{"formula": "P42/nmc tetragonal ZrO2, Sc on 6.25% of cation sites, compensating O vacancies on 1.56% of O sites", "case": "epitaxially strained to the (001) plane of the polar phase at -3% biaxial strain, in its own lowest-energy orientation, single Zr30Sc2O63 SQS", "xc": "DFT-PBEsol", "remark": "not checked against measurements", "mean optical permittivity": 5.54}
{"formula": "H/Si(111) surface, H-covered everywhere but the reaction site", "case": "reaction SiHCl3(g) → SiCl3* + H* (dissociative adsorption) at two neighbouring top atoms (bare Si and bare Si), periodic surface cell, 1.15 nm²", "xc": "r²SCAN+rVV10", "remark": "not checked against measurements", "adsorption energy before reaction (negative if bound) [eV]": -0.33, "reaction energy (from the separated reactants to the product) [eV]": -2.59}